First-principles data

With GGA-PBE, we obtain for monoclinic tantalum pentoxide in Cm a ΔH_f of -2.8 eV/atom. Experimentally, Ta2O5 (orthorhombic) has a formation enthalpy of -2048 kJ/mol.